Computed values

formula  case  method  remark  result
amorphous InGaZnO4 (cooled at 270 K/ps)  Ga atom (neighbours O at 1.84, 1.86, 2.01 and 2.13 Å; H at 1.65 Å; nearest metal Zn at 3.00 Å; 1.65 Å from the defect) at an O vacancy holding two H (charge +2; as one H on metal and a hydroxyl; the missing O was bonded to 2 In, 1 Ga and 1 Zn; nearest metals Ga at 1.7 Å, Zn at 2.2 Å, In at 2.3 Å, In at 2.3 Å and In at 3.7 Å)  LAK on r2SCAN geometries  such values missed their lab check; a learned potential made the glass  nuclear quadrupole coupling constant C_Q of ⁷¹Ga -20.0 MHz; asymmetry parameter of the nuclear quadrupole interaction 0.60
amorphous In-Ga oxide (In:Ga = 1:2)  Ga atom (bonded to 5 O; 3.28 Å from the defect) at interstitial H (charge +1; as a hydroxyl; nearest metals Ga at 2.4 Å, Ga at 2.4 Å, Ga at 2.7 Å, Ga at 2.8 Å and Ga at 3.0 Å)  HSE06 on r2SCAN geometries  such values missed their lab check; a learned potential made the glass; includes a lasting rearrangement of the glass  nuclear quadrupole coupling constant C_Q of ⁷¹Ga -14.2 MHz
amorphous Ga2O3  Ga atom (neighbours O at 1.87, 2.00, 2.05 and 2.06 Å; H at 1.52 Å; nearest metal Ga at 3.03 Å; 1.52 Å from the defect) at an O vacancy holding one H (charge -1; as H on metal; the missing O was bonded to 3 Ga; nearest metals Ga at 1.1 Å, Ga at 1.6 Å, Ga at 2.5 Å, Ga at 3.1 Å and Ga at 3.4 Å)  HSE06 on r2SCAN geometries  such values missed their lab check; a learned potential made the glass; metals trap two of the electrons, and in HSE06 such forms are almost never as stable as charge +1  nuclear quadrupole coupling constant C_Q of ⁷¹Ga -40.3 MHz; asymmetry parameter of the nuclear quadrupole interaction 0.30
amorphous InGaZnO_x (In/Ga/Zn molar ratio 1/3/2)  Ga atom (bonded to 6 O at 1.91 to 2.34 Å), non-defective cell, melt-quench realization 1  r2SCAN with semicore states  such values missed their lab check; a learned potential made the glass  nuclear quadrupole coupling constant C_Q of ⁷¹Ga 20.6 MHz
amorphous In-Ga-Zn oxide (In:Ga:Zn = 2:3:1)  Ga atom (bonded to 4 O at 1.82 to 1.94 Å), defect-free, quenched sample 2  r2SCAN with semicore states  such values missed their lab check; a learned potential made the glass  nuclear quadrupole coupling constant C_Q of ⁷¹Ga -28.8 MHz
amorphous In-Ga-Zn oxide (In:Ga:Zn = 1:2:1)  Ga atom (bonded to 4 O; 3.17 Å from the defect) at interstitial H (charge -1; as a hydroxyl; nearest metals Ga at 2.3 Å, Zn at 2.3 Å, In at 2.6 Å, Ga at 2.8 Å and Ga at 3.0 Å)  HSE06 on r2SCAN geometries  such values missed their lab check; a learned potential made the glass; it may ionize in a larger cell; metals trap two of the electrons, and in HSE06 such forms are almost never as stable as charge +1  nuclear quadrupole coupling constant C_Q of ⁷¹Ga 15.2 MHz
amorphous Ga-Zn-O with Ga:Zn = 2:1  Ga atom (bonded to 4 O at 1.82 to 1.86 Å), non-defective cell, melt-quench realization 2  r2SCAN  such values missed their lab check; a learned potential made the glass  nuclear quadrupole coupling constant C_Q of ⁷¹Ga 7.4 MHz; asymmetry parameter of the nuclear quadrupole interaction 0.72
amorphous In-Ga-Zn oxide (In:Ga:Zn = 2:1:1)  Ga atom (bonded to 5 O at 1.80 to 2.14 Å), defect-free, quenched sample 2  LAK on r2SCAN geometries  such values missed their lab check; a learned potential made the glass  nuclear quadrupole coupling constant C_Q of ⁷¹Ga 16.6 MHz
amorphous InGaZnO_x (In/Ga/Zn molar ratio 2/2/1)  Ga atom (bonded to 5 O; 2.92 Å from the defect) at interstitial H (charge +1; as a hydroxyl; nearest metals In at 2.3 Å, Ga at 2.6 Å, In at 2.6 Å, In at 2.7 Å and Ga at 2.9 Å)  HSE06 on r2SCAN geometries  such values missed their lab check; a learned potential made the glass  nuclear quadrupole coupling constant C_Q of ⁷¹Ga 13.2 MHz
amorphous InGaZnO_x (In/Ga/Zn molar ratio 1/1/2)  Ga atom (bonded to 4 O; 2.52 Å from the defect) at interstitial H (charge +1; as a hydroxyl; nearest metals Zn at 2.3 Å, Zn at 2.5 Å, Ga at 2.5 Å, In at 2.9 Å and Ga at 3.0 Å)  r2SCAN  such values missed their lab check; a learned potential made the glass  nuclear quadrupole coupling constant C_Q of ⁷¹Ga -18.4 MHz; asymmetry parameter of the nuclear quadrupole interaction 0.87
amorphous In-Ga-O with In:Ga = 1:5  Ga atom (bonded to 5 O; 2.64 Å from the defect) at interstitial H (charge +1; as a hydroxyl; nearest metals Ga at 2.3 Å, Ga at 2.6 Å, Ga at 2.6 Å, Ga at 2.7 Å and Ga at 2.9 Å)  r2SCAN  such values missed their lab check; a learned potential made the glass  nuclear quadrupole coupling constant C_Q of ⁷¹Ga -16.1 MHz; asymmetry parameter of the nuclear quadrupole interaction 0.67
amorphous In-Ga-Zn oxide (In:Ga:Zn = 1:3:6)  Ga atom (bonded to 4 O; 2.26 Å from the defect) at interstitial H (charge -1; as a hydroxyl; nearest metals Ga at 2.3 Å, Zn at 2.4 Å, Zn at 2.5 Å, Zn at 2.6 Å and Zn at 2.6 Å)  LAK on r2SCAN geometries  such values missed their lab check; a learned potential made the glass; metals trap two of the electrons, and in HSE06 such forms are almost never as stable as charge +1; includes a lasting rearrangement of the glass  nuclear quadrupole coupling constant C_Q of ⁷¹Ga -20.6 MHz
amorphous In-Ga-Zn oxide (In:Ga:Zn = 5:1:3)  Ga atom (bonded to 4 O; 3.04 Å from the defect) at interstitial H (charge +1; as a hydroxyl; nearest metals Zn at 2.3 Å, In at 2.6 Å, In at 2.7 Å, In at 2.7 Å and Zn at 3.0 Å)  HSE06 on r2SCAN geometries  such values missed their lab check; a learned potential made the glass  nuclear quadrupole coupling constant C_Q of ⁷¹Ga -19.1 MHz